Simulation summary

formula	case	theory	remark	result
bare Rh(111) surface	ordered monolayer of the phosphonic acid C18H39O3P (R-PO(OH)2 → RPO3H* + ½ H2, R = octadecyl), 4.02 molecules per square nanometre, with 1 in the computational cell	rev-vdW-DF2	-	number of gauche bonds in the tails 0 per cell; mean number of bonds to the surface 2 per molecule; mean bond length from the molecule's O to the surface's Rh 2.13 Å
bare Ni(111) surface	ordered monolayer of the phosphonic acid C18H39O3P (R-PO(OH)2 → RPO3* + H2, R = octadecyl), 3.21 molecules per square nanometre, with 1 in the computational cell	rev-vdW-DF2	-	number of gauche bonds in the tails 0 per cell; mean number of bonds to the surface 4 per molecule; mean bond length from the molecule's O to the surface's Ni 1.99 Å
pristine AlN(10-10)	ordered monolayer of the carboxylic acid C7H5F9O2 (R-COOH → RCOO* + H*, R = 1H,1H,2H,2H-perfluorohexyl, H* on a surface anion), 3.24 molecules per square nanometre, with 1 in the computational cell	rev-vdW-DF2	-	number of gauche bonds in the tails 0 per cell; mean number of bonds to the surface 2 per molecule; mean bond length from the molecule's O to the surface's Al 1.88 Å
bare Ir(111) surface	ordered monolayer of the phosphonic acid C11H25O3P (R-PO(OH)2 → RPO3H* + ½ H2, R = undecyl), 5.24 molecules per square nanometre, with 1 in the computational cell	rev-vdW-DF2	-	number of gauche bonds in the tails 0 per cell; mean number of bonds to the surface 2 per molecule; mean bond length from the molecule's O to the surface's Ir 2.16 Å
bare RuAl(110)	ordered monolayer of the amine C4H11N (R-NH2 → RNH2*, R = butyl), 5.32 molecules per nm², 2 per cell	rev-vdW-DF2	r2SCAN+rVV10's magnetism here may be an artefact	number of gauche bonds in the tails 0 per cell; mean number of bonds to the surface 1 per molecule; mean bond length from the molecule's N to the surface's Ru 2.27 Å
bare Cu(100) surface	ordered monolayer of the carboxylic acid C12H25NO2 (R-COOH → RCOO* + ½ H2, R = 11-aminoundecyl), 4.51 molecules per square nanometre, with 2 in the computational cell	rev-vdW-DF2	-	number of gauche bonds in the tails 0 per cell; mean number of bonds to the surface 2.5 per molecule; mean bond length from the molecule's O to the surface's Cu 2.03 Å
bare Au(111)	ordered monolayer of the amine C10H6F17N (R-NH2 → RNH2*, R = 1H,1H,2H,2H-perfluorodecyl), 2.75 molecules per nm², 1 per cell	rev-vdW-DF2	without the herringbone reconstruction	number of gauche bonds in the tails 0 per cell; mean number of bonds to the surface 1 per molecule; bond length from the molecule's N to the surface's Au 2.43 Å
bare Al(111)	ordered monolayer of the amine C10H6F17N (R-NH2 → RNH2*, R = 1H,1H,2H,2H-perfluorodecyl), 2.9 molecules per nm², 1 per cell	rev-vdW-DF2	-	number of gauche bonds in the tails 0 per cell; mean number of bonds to the surface 1 per molecule; bond length from the molecule's N to the surface's Al 2.16 Å